{"formula": "reaction Ru(C6H6)(chd)* + O* → Ru(chd)* + cyclo[CH(O)CHCHCHCHCH]* on Ru(0001) precovered with 5.0 O per nm²", "case": "1.59 nm² cell, chd: 1,3-cyclohexadiene", "xc": "rev-vdW-DF2", "remark": "this method missed its lab check on clean surfaces' barriers; the clean surface's value is doubtful; only an estimate, as no saddle converged; the clean surface's cell may differ in width", "ΔETS relative to the clean surface (gas-phase reference for both) [eV]": 0.68}